WCo3 (Pm-3n) / LDA / mean density of states in a window of roughly ±0.2 eV centred on EF: 1.240 states/eV per atom / spin polarization around the Fermi energy: -73.31 % / maximum spin magnetic moment on a single atom: 0.901 μB
HgAg4As2 (R-3m) / LAK / mean density of states in a window of roughly ±0.2 eV centred on EF: 0.301 states/eV per atom
Hf₃Pt₄ (I4/mmm, no. 139), on the lattice of Ta3Pt4 / PBEsol / mean density of states in a window of roughly ±0.2 eV centred on EF: 0.757 states/eV per atom
VPd₂Au (R3̄m, no. 166) / HSE06 / mean density of states in a window of roughly ±0.2 eV centred on EF: 0.678 states/eV per atom / average vF: 5.430 10⁵ m/s / E − E(P4/mmm): 54.24 meV/atom
PtCo₃Ge₂ (P6̄m2, no. 187) / PBEsol+SOC / mean density of states in a window of roughly ±0.2 eV centred on EF: 1.121 states/eV per atom / maximum spin magnetic moment on a single atom: 0.801 μB / magnitude of the largest atomic orbital magnetic moment: 0.086 μB
Ge₇Si₂C (R3m, no. 160), at 12 GPa / PBEsol / mean density of states in a window of roughly ±0.2 eV centred on EF: 0.118 states/eV per atom
V₂WFe (Fm3̄m, no. 225) / r2SCAN / mean density of states in a window of roughly ±0.2 eV centred on EF: 0.392 states/eV per atom / Hill shear modulus: 121.6 GPa / isotropic Young's modulus in the Voigt–Reuss–Hill (VRH) scheme: 313.9 GPa / elastic constant C11: 473.5 GPa / elastic constant C12: 138.9 GPa / elastic constant C44: 97.98 GPa
ordered TiS₁.₅Te₀.₅ (P3m1, no. 156), at 2 GPa / r2SCAN+rVV10 / mean density of states in a window of roughly ±0.2 eV centred on EF: 0.317 states/eV per atom
TiPt2S2Se4 (P3m1), at 1.5 GPa / r2SCAN+D3(BJ) / mean density of states in a window of roughly ±0.2 eV centred on EF: 0.237 states/eV per atom
VW₃N₅ (Cm, no. 8) / PBEsol / mean density of states in a window of roughly ±0.2 eV centred on EF: 0.445 states/eV per atom
FePt₄Zn (P4/mmm, no. 123), -3% biaxial strain in the (001) plane / AM05 / mean density of states in a window of roughly ±0.2 eV centred on EF: 0.603 states/eV per atom / spin polarization around the Fermi energy: -14.51 % / maximum spin magnetic moment on a single atom: 2.870 μB
FePt₂Ge (Fm3̄m, no. 225) / PBEsol / mean density of states in a window of roughly ±0.2 eV centred on EF: 0.955 states/eV per atom / average vF: 3.820 10⁵ m/s / spin polarization around the Fermi energy: -45.10 % / maximum spin magnetic moment on a single atom: 2.880 μB